DFT results

crystal, space group, system, functional, remark, result
SrCa2CuF8, "P-1, triclinic", -, DD-r2SCANH, doubtful, calculated widest gap near the Fermi level 10.07 eV
LaAgF4, "P4/mmm, tetragonal", -, GGA-PBEsol, -, calculated smallest direct gap 2.678 eV
Zr6NO, "R-3, rhombohedral", "neutral vacant N site (Va_{N}), supercell size: 32 atoms", r2SCAN+rVV10, -, density of states within about 0.4 eV of the Fermi level 0.625 states/eV per atom
Ga3Al2N2As3, "Cm, monoclinic", "Hg substitutional on Al (Hg_{Al}) (next to 2 N), substituted fraction x = 1/8", HSE, doubtful: it includes the strain energy of another functional's geometry, substitution energy 2.35 eV
Fe3CoPtNi, P4mm, "(110) surface, 7.5 Å film", GGA-PBEsol, -, surface energy 2.53 J/m²
MgNiSi, "Pnma, orthorhombic", -, GGA-PBEsol, -, bulk modulus 117 GPa
Sr2CoZnO2Se2, "Cm, monoclinic", -, r2SCAN+rVV10, -, largest spin moment on one atom 2.276 μB
Sc3ZnGa3Ge2, "P-62m, hexagonal", "(10-10) slab, 5.9 Å thin film", r²SCAN, -, density of states within about 0.2 eV of the Fermi level 0.353 states/eV per atom
Sn3Pt2S10, "P-3m1, trigonal", "neutral interstitial Sn (Sn_{i}), supercell size: 45 atoms", r2SCAN0, -, calculated widest gap near the Fermi level 0.451 eV; calculated gap between filled and empty levels 0.000 eV
Ba3MnGe2O8, "P-3m1, trigonal", "neutral Mn antisite on the Ge site (Mn_{Ge}), supercell size: 28 atoms", PBEsol+DMFT, -, largest lasting moment of a d shell in the paramagnet 4.834 μB; largest instantaneous moment of a d shell 4.850 μB
Sr3Rh2Zn, "R-3c, rhombohedral", "neutral vacant Zn site (Va_{Zn}), 24-atom cell, chemical potentials of the pure elements", r2SCAN+SOC, doubtful: it includes the strain energy of another functional's geometry, formation energy 1.48 eV
Ca4Tl4S4BrCl3, R3m, -, r2SCAN+rVV10, -, volume 28.0 Å³ per atom
SrTiO3 (strontium titanium oxide), "R-3, rhombohedral", "(11-20) slab, 8.0 Å thin film", r2SCAN+D3(BJ)-ATM+SOC, doubtful: it includes the strain energy of another functional's geometry, surface energy 0.84 J/m²
Mg3ZrPd4, "P4/mmm, tetragonal", "neutral vacant Mg site (Va_{Mg}) (8-fold site), supercell size: 32 atoms", mBEEF, -, density of states within about 0.4 eV of the Fermi level 0.478 states/eV per atom
NiBi (nickel bismuthide), "Cmcm, orthorhombic", "(100) slab, 3.7 Å thin film", GGA-PBEsol, doubtful, density of states within about 0.2 eV of the Fermi level 0.754 states/eV per atom
Cu2SnTe3, Imm2, "(100) surface, 8.6 Å film", LDA, -, calculated band gap 0.00 eV
Ni2Cu7, P-62m, "neutral Cu vacancy (11-fold site), 27-atom cell, Ni-rich", GGA-PBEsol, -, formation energy 1.00 eV
Ti9Al3CN2, P-3m1, -, mTASK, -, density of states within about 0.4 eV of the Fermi level 0.750 states/eV per atom
ordered Zr0.5Ti1.5Mn, "P4/mmm, tetragonal", -, r²SCAN, -, calculated band gap 0.00 eV
RuRhAl2, Fm-3m, -, r²SCAN, -, lattice constant a 5.952 Å
MnPd3Al4, P4/mmm, -, GGA-PBEsol, -, net magnetic moment 0.17 μB per atom
AgZnGaS3, Cm, "(010) surface, 3.8 Å film", HISS, -, calculated band gap 3.81 eV
Y3Sc2Sb3, P63/mcm, "La substituting for Y, 8.33% La", r2SCAN+SOC, -, density of states within about 0.4 eV of the Fermi level 0.779 states/eV per atom
NaScAg2Cl6, "R3, rhombohedral", "Au substitutional on Ag (Au_{Ag}) (site 2 of 2), substituted fraction x = 1/8", HSE, -, lattice constant a 6.828 Å; lattice constant c 18.38 Å; mean distance from the doped site to its 6 nearest neighbours 3.124 Å; change in volume per atom 0.481 %
pyrochlore manganese pyroantimonate, -, "N substitutional on O (N_{O}) (4-fold site), substituted fraction x = 1/28", r²SCAN, not the ground state, substitution energy 4.37 eV
TiPo, "P63/mmc, hexagonal", "Zr substitutional on Ti (Zr_{Ti}), substituted fraction x = 1/18", LDA, -, density of states within about 0.4 eV of the Fermi level 0.918 states/eV per atom
Cu5Sb, "C2/m, monoclinic", "As substitutional on Sb (As_{Sb}), substituted fraction x = 1/6", HSE, doubtful: it includes the strain energy of another functional's geometry, substitution energy -0.03 eV
Ba2Mg4GaSn3, P-4m2, "neutral Ba interstitial, 30-atom cell, from the pure elements", GGA-PBEsol, doubtful: the cell's symmetry or starting geometry may have kept it from a lower structure, formation energy 1.59 eV
In2SnTe, "I-42d, tetragonal", -, HSE, -, calculated gap between filled and empty levels 0.117 eV
RuRhPt2Al4, P4mm, "neutral Al vacancy (next to 6 Al, 4 Pt and 4 Ru), 32-atom cell, from the pure elements", r²SCAN, -, formation energy 3.16 eV
TaPt, "P4/nmm, tetragonal", -, r²SCAN, -, lattice constant a 3.344 Å; lattice constant c 5.975 Å
HfNb3C4, "Cmmm, orthorhombic", -, GGA-PBEsol, -, density of states within about 0.4 eV of the Fermi level 0.331 states/eV per atom